Simulation summary

DD-PBE0 on HSE06 geometries predicts that the complex formed by Mn replacing Ga and Li replacing Ga in wurtzite GaN (charge -2, spin 2, about Cs symmetry, nucleus: Ga with 4 N at 1.89 to 1.96 Å, 3.15 Å from the atom with the most spin, mean of 2 alike) (remark: the isotropic part lacks core polarization) has a Fermi contact term for ⁶⁹Ga of 34.5 MHz and a ⁶⁹Ga anisotropic hyperfine parameter b (A∥ = a + 2b) of 1.79 MHz.